First-principles data

GGA-PBEsol predicts that hexagonal C4ScZr (P6/mmm, hexagonal) has a lowest optical phonon frequency at Γ (imaginary shown as negative) of -165.6 cm^-1.
rVV10 predicts that C28H26N4S4 (P-1) (at 1.5 GPa) (remark: doubtful: the cell isn't fully relaxed) has a lowest optical phonon frequency at Γ (imaginary shown as negative) of 41.66 cm^-1.